Simulation summary

r2SCAN+rVV10 predicts that the 197Au Mössbauer spectrum of Ba2AuAl [R3m] has a quadrupole splitting (Au) of 3.43 mm/s, a field gradient Vzz (Au) of 32.3 ×10²¹ V/m² and a field gradient's asymmetry (Au) of 0.00.
HSE06 + SOC predicts that holes in hexagonal GaS has a Seebeck coefficient at 900 K (doping 1e+21 per cm³) of 80 μV/K.
r2SCAN + SOC predicts that RhPd2Pt2 [R-3m] has an orbital moments (spins along c, Rh) of 0.071 μB, an orbital moments (spins along c, Pd) of 0.038 μB, an orbital moments (spins along c, Pt) of 0.077 μB, an orbital moments (spins along a, Rh) of 0.034 μB, an orbital moments (spins along a, Pd) of 0.021 μB and an orbital moments (spins along a, Pt) of 0.107 μB.
r2SCAN+rVV10 gives La7P5S [Cmcm] a net magnetic moment of 0.00 μB/atom.
r2SCAN predicts that La3MgPt2AuIn2 [Amm2] has a field gradient Vzz (Au) of -7.86 ×10²¹ V/m², a field gradient's asymmetry (Au) of 0.29, a quadrupole coupling size (Au) of 104 MHz and a highest NQR line (Au) of 52.7 MHz.
r2SCAN+rVV10 shifted to the HSE06 gap predicts that C34H22S4 [C2/m] has a refractive index at 589 nm of 1.67.
r2SCAN predicts that the 197Au Mössbauer spectrum of MgAu4Zn2 [I4/mmm] has a quadrupole splitting (Au) of 2.79 mm/s, a field gradient Vzz (Au) of 23.7 ×10²¹ V/m² and a field gradient's asymmetry (Au) of 0.83.
HSE06 + SOC predicts that holes in IrGa2 [Cmcm] has a Seebeck coefficient at 600 K (doping 1e+21 per cm³) of 1 μV/K.